Calculated properties

Calculations on trigonal C<sub>2</sub>GeSi<sub>3</sub> in P3m1 with GGA-PBEsol yield a density of states within about 0.2 eV of the Fermi level of 0.206 states/eV per atom.